## bare monoclinic HfO2(-111), N atom (in C2H6N; bonded to 2 C, and to Hf of the surface) of the adsorbed product of the step HfCp(NMe2)3 → Hf(C5H5)(NMe2)2* + NMe2*, coverage 0.76 per nm²
HSE06 ΔSCF on r2SCAN+rVV10 geometries results
remark: not checked against measurements; the product may have lower forms
N 1s core-level shift (CLS) vs. N bonded to 2 C and Hf in gas-phase CpHf(NMe2)3, averaged over 3 such atoms: -0.74 eV

## reaction Rh(CH2CHCH2)(CO)2* → Rh(CO)2* + CH2CHCH2* on Si-terminated MnP-type RhSi(011) (axes b < a < c) precovered with 7.6 CH3 per nm², A = 1.58 nm²
harmonic transition-state theory on optB88-vdW//rev-vdW-DF2 results
remark: the same calculation in rev-vdW-DF2 missed its lab check on clean surfaces' barriers; the saddle has no imaginary mode on a rigid slab; the layer rearranges into a higher form than its reference, and a lower one may exist; the search may have missed a lower arrangement of the layer; may be too fast, as any rise to the separated fragments isn't counted
log10 of the probability of reaction per impinging gas molecule at 300 °C, provided the layer does not block it: -5.3

## hydroxylated α-Al2O3(0001) (15.3 bridging OH/nm²), adsorbed product of the step O-H* + GaMe3 → O-GaMe2* + CH4, at a coverage of 0.73/nm²
r2SCAN on r2SCAN+rVV10 geometries results
remark: the product may have lower forms
change in vacuum level on adsorption (after minus before): 0.55 eV

## reaction Rh(acac)(cod)* → Rh(CH3C(O)CHC(CH2)O)(cod)* + H* on Rh(111) precovered with 23.5 B per nm², 1.57 nm² cell, acac: acetylacetonate, cod: 1,5-cyclooctadiene
optB88-vdW//rev-vdW-DF2 results
remark: the same calculation in rev-vdW-DF2 missed its lab check on clean surfaces' barriers; the layer has a lower arrangement that the search missed; the surface itself rearranges; the search may have missed a lower arrangement of the layer; it binds differently on the clean surface
change in transition-state energy from the clean surface, with both energies relative to the gas: 0.78 eV

## (2×1) reconstruction of clean Ge(001), band of the Ge-H stretch of GeH bonded to three Ge (one mode per cell) at the reacting site after the step PH3(g) → PH2* + H* (at the two atoms of one dimer (bare Ge and bare Ge)), simulation cell of 2.6 nm²
rev-vdW-DF2 results
remark: the product may have lower forms
bond length averaged over the stretching bonds: 1.559 angstrom

## interstitial Ag near the a-Al2O3/a-InGaZn4O7 interface, 0.1 Å from interface 1 on the a-InGaZn4O7 side, q = +3: 4 O neighbours, q = +1: 4 O + 1 Zn neighbours
HSE06 results
remark: one site in one model; the glass itself may hold the carrier; not converged with the cell's size; its depth differs with its charge
E(+3/+2) − EV, with EV of amorphous InGaZn4O7: 0.55 eV
E_CBM(a-InGaZn4O7) − ε(+3/+2): 1.93 eV
E(+3/+2) − EV, with EV of amorphous Al2O3: 0.40 eV
E_CBM(a-Al2O3) − ε(+3/+2): 5.04 eV

## (101) surface of α-cristobalite SiO2 with a single-silanol density of 4.9 nm⁻², Cl atom (in CH3AlClO3; bonded to Al; accepting an H bond from O) of the adsorbed product of the step O-AlMeCl* + O3 → O-AlCl(CH2-OOOH)* (earlier: AlMe2Cl monomer binds at O-H and loses Me as CH4), at a coverage of 0.61/nm²
r2SCAN ΔSCF on r2SCAN+rVV10 geometries results
remark: its lab check passed, but had no case like this; the product may have lower forms
Cl 2p3/2 core-level binding energy (CLBE, from the surface's pre-adsorption vacuum level, aligned to one measured peak): 204.92 eV

## β-phase Si3N4(0001) at coverages of 6.0 NH2 nm⁻² and 6.0 NH nm⁻², reaction N-H* + SiMe2Cl2 → N-SiMe2Cl* + HCl (first ligand exchange), simulation cell of area 1.50 nm²
transition-state theory on HSE06-D3(BJ)//r2SCAN+rVV10 with a ωB97M-V cluster correction results
remark: r2SCAN+rVV10 missed its lab check on barriers
log10 k for the surface reaction of the adsorbed reactant (k in s⁻¹, 300 °C): 5.5
log10 k for the surface reaction of the adsorbed reactant (k in s⁻¹, 400 °C): 6.4

## isolated slab of 4 cation layers cleaved from bulk α-Ga2O3 (corundum, R-3c) along the (11-20) plane, indices based on a 5.0 × 5.0 × 13.4 Å unit cell, bare surfaces
r2SCAN+rVV10 results
remark: not checked against measurements; the k-mesh can miss a band edge
average bulk-based EA of the two surfaces: 4.87 eV

## amorphous In-Ga-Zn oxide (In:Ga:Zn = 3:2:1), O atom (bonded to 2 In and 2 Ga; 2.96 Å from the defect) at an O vacancy holding one H (charge +1; as H on metal; the missing O was bonded to 1 In, 1 Ga and 1 Zn; nearest metals Ga at 1.7 Å, In at 2.0 Å, Zn at 3.2 Å, Ga at 3.2 Å and In at 3.7 Å)
r²SCAN results
remark: such values missed their lab check; a learned potential made the glass; includes a lasting rearrangement of the glass
NQCC C_Q for ¹⁷O: -2.97 MHz
EFG tensor asymmetry: 0.63

## ZnO [#186], Al replacing Zn at a mixed edge–screw threading dislocation with an a+c Burgers vector, 1/3⟨11-23⟩(1-100) slip system, dislocation line along [0001], lowest-energy core configuration found, 1 defect per 10.4 Å of dislocation length
HSE06 on r2SCAN geometries results
remark: not checked against measurements
thermodynamically stable defect charge state at the core, midgap Fermi level: 1 e
lowest-formation-energy charge state in the bulk crystal, EF at midgap: 1 e

## zinc-blende GaP, missing phosphorus atom (v_P), spin-polarized, total moment 1 μB at charge state -2 and 0 μB at charge state -3
HSE06 results
remark: one charge is never the lowest (negative U); the same atoms are lower as another defect
ΔQ in the one-dimensional configuration coordinate diagram (-2/-3): 4.99 amu^½ Å
max. atomic displacement, -2/-3: 0.30 angstrom

## amorphous Ga-Zn-O with Ga:Zn = 2:1, Ga atom (bonded to 4 O; to 5 O without the defect; 3.90 Å from the defect) at interstitial H (charge -1; as H on metal; nearest metals Ga at 1.6 Å, Zn at 2.1 Å, Ga at 2.3 Å, Ga at 2.9 Å and Ga at 3.1 Å)
r²SCAN results
remark: not checked against measurements; a learned potential made the glass; usually not the lowest form at this charge; includes a lasting rearrangement of the glass; without the cell's charged background, about 0.2 eV higher per unit of positive charge; with the core hole its sign may differ
initial-state Ga 1s core-level shift (CLS) from the mean Ga binding energy in the defect-free film: -0.28 eV
initial-state Ga 1s core-level binding energy shift relative to the same atom in the defect-free structure: 0.01 eV

## surface reaction C5H5* + O* → cyclo[CCHCHCHCH]* + OH* over Cu(111)
rev-vdW-DF2 results
remark: not checked against measurements
reaction energy at infinite separation of the adsorbed species: 0.60 eV

## BN [F-43m], N on B's site, net spin 1 μB at charge +1 and 0 μB at charge 0
DD-r2SCAN results
remark: such barriers missed their lab check, and real ones can be far lower
Marcus barrier for electron capture in charge state +1: 1.44 eV
classical hole-capture energy barrier from the crossing of the configuration-coordinate curves, initial charge 0: 1.39 eV
Marcus hole-capture barrier, q = 0: 1.24 eV

## Ru(C6H6)(chd) adsorbed on Al/Ru-terminated RuAl(110), chd: 1,3-cyclohexadiene
optB88-vdW//rev-vdW-DF2 results
remark: the same calculation in rev-vdW-DF2 missed its lab check on binding energies
ΔG of adsorption at 200 °C and a pressure of 10 Pa, harmonic adsorbate model: 0.24 eV
ΔG of adsorption at 300 °C and a pressure of 10 Pa, harmonic adsorbate model: 0.51 eV
ΔG of adsorption at 400 °C and a pressure of 10 Pa, harmonic adsorbate model: 0.78 eV